DFT results

| crystal | symmetry | case | method | remark | result |
|---|---|---|---|---|---|
| trigonal ordered Sc0.25In0.5Ga0.25N | P3m1, trigonal | under an applied pressure of 10 GPa | PBE | - | average volume per atom 13.7 Å³ per atom |
| cubic Sr3PCl3 | Pm-3m, cubic | - | PBEsol | - | static k value 10.1 |
| Li3Ni4O4F3 | I4/mmm | - | r2SCAN | - | magnetization M 0.00 Bohr magnetons per atom |
| orthorhombic ordered Sn0.5Ge0.5 | Imm2, orthorhombic | under biaxial strain of -1% in the (010) plane | r2SCAN | - | energy difference ΔE with respect to the unstrained lattice 2.009 meV per atom; average in-plane stress (tensile positive) -1.127 GPa |
| Au2Ni3In2 | Cm | - | PBE | - | computed band-gap energy 0.00 eV |
| Ta2O5 | Cmmm | - | LDA | doubtful | effective mass of electrons 0.38 m0 |
| orthorhombic Pb2SnSSe2 | Immm, orthorhombic | - | PBEsol | - | ΔH_f -0.50 eV/atom |
| ordered GaSe0.5S0.5 | - | nanosheet | LDA | doubtful | effective mass of electrons 0.44 m0 |